Compound  Case  Functional  Remark  Gibbs energy of the reactant complex relative to the separated reactants (25 °C) [kJ/mol]  Gibbs energy of the first transition state relative to the separated reactants (Ti-F forms and H transfer, 25 °C) [kJ/mol]  Gibbs energy of the first intermediate relative to the separated reactants (with the bond whole and a new group other than water on the metal, 25 °C) [kJ/mol]  Gibbs energy of the second transition state relative to the separated reactants (H transfer, 25 °C) [kJ/mol]  Gibbs energy of the second intermediate relative to the separated reactants (with the bond whole and a new group other than water on the metal, 25 °C) [kJ/mol]  Gibbs energy of the third transition state relative to the separated reactants (Ti-O breaks, 25 °C) [kJ/mol]
reaction of Ti(OH)3–OTi(OH)3 (model compound for TiO2) with HF and the H3O⁺ ion that cleaves the Ti–O linkage in water  3 further explicit waters, etchant at 1 mol/L, its parts already together, a path on which the metal first binds the new group  r2SCAN-D4/SMD//B3LYP-D4  this method missed its lab check; includes the metal's uptake of water; the metal may hold too few waters; forms with a further bridge, which can be much lower, were left out  -23.5  -19.4  -61.1  -25.5  -31.1  -12.4